{"formula": "BaCoGa2", "sg": "P21/m", "xc": "r2SCAN", "density of states within about 0.4 eV of the Fermi level [states/eV per atom]": 0.743}
{"formula": "orthorhombic CaPbSn2Te2S2", "sg": "Imma, No. 74", "xc": "HSE06", "theoretical band gap [eV]": 0.41}